DFT results

With r2SCAN, we obtain for V4Al5 (C2/m) a Bader volume averaged over V sites of 14.3 Å³ and a Bader volume averaged over Al sites of 15.1 Å³.
With r2SCAN, we obtain for LaRhPt4 (Cmmm) a Bader volume averaged over La sites of 19.9 Å³, a Bader volume averaged over Rh sites of 16.5 Å³ and a Bader volume averaged over Pt sites of 18.5 Å³.
Calculations on orthorhombic AlCo$_9$La$_2$ (Cmmm) with r2SCAN yield a Bader volume averaged over La sites of 20.0 Å³, a Bader volume averaged over Co sites of 14.3 Å³ and a Bader volume averaged over Al sites of 12.8 Å³.
With r2SCAN, we obtain for Ba2Pd3CuGe4 (P-4m2) a Bader volume averaged over Ba sites of 24.4 Å³, a Bader volume averaged over Pd sites of 21.5 Å³, a Bader volume averaged over Cu sites of 16.1 Å³ and a Bader volume averaged over Ge sites of 19.8 Å³.
With r2SCAN, we obtain for monoclinic PdCuSe$_3$ (P2$_1$/m) a Bader volume averaged over Cu sites of 15.3 Å³, a Bader volume averaged over Pd sites of 16.5 Å³ and a Bader volume averaged over Se sites of 24.0 Å³.
With r2SCAN, we obtain for orthorhombic In$_5$ZnY$_6$ (Cmmm) a Bader volume averaged over Y sites of 18.4 Å³, a Bader volume averaged over Zn sites of 27.6 Å³ and a Bader volume averaged over In sites of 34.4 Å³.
With r2SCAN, we obtain for Rb5ThO5 (C2/m) a Bader volume averaged over Rb sites of 26.4 Å³, a Bader volume averaged over Th sites of 19.3 Å³ and a Bader volume averaged over O sites of 18.3 Å³.
Calculations on hexagonal Co$_6$CaAs$_4$ (P$\bar{6}$m2) with r2SCAN yield a Bader volume averaged over Ca sites of 11.6 Å³, a Bader volume averaged over Co sites of 11.4 Å³ and a Bader volume averaged over As sites of 16.5 Å³.
With r2SCAN, we obtain for tetragonal Au$_5$MgSc$_4$ (P4/mmm) a Bader volume averaged over Sc sites of 10.9 Å³, a Bader volume averaged over Mg sites of 6.1 Å³ and a Bader volume averaged over Au sites of 28.2 Å³.
With r²SCAN+rVV10, we obtain for monoclinic C$_2$H$_5$CuO$_4$P (P2$_1$/c) a Bader volume averaged over Cu sites of 10.1 Å³, a Bader volume averaged over H sites of 5.0 Å³, a Bader volume averaged over C sites of 15.0 Å³, a Bader volume averaged over P sites of 3.4 Å³ and a Bader volume averaged over O sites of 15.1 Å³.
With r2SCAN, we obtain for orthorhombic Cu$_2$Y$_3$Ge$_3$ (Cmcm) a Bader volume averaged over Y sites of 16.6 Å³, a Bader volume averaged over Cu sites of 16.5 Å³ and a Bader volume averaged over Ge sites of 24.6 Å³.
With r²SCAN+U, we obtain for monoclinic VCu$_4$Cl$_6$F (Cm) a Bader volume averaged over Cu sites of 13.9 Å³, a Bader volume averaged over V sites of 10.7 Å³, a Bader volume averaged over Cl sites of 26.8 Å³ and a Bader volume averaged over F sites of 12.8 Å³.